First-principles data

| crystal | symmetry | system | functional | (S²σ)_max for electrons [μW/(cm K²)] |
|---|---|---|---|---|
| MgZnS2 | Pna21 | carriers: electrons | a model fitted to full electron-phonon transport (PBEsol, on bands fitted to HSE06's) | 3.6 |